## SrNiMnGe2 (I-4m2), -1.5% isotropic strain within the (110) plane
LDA results
net spin moment: 0.4 μB/atom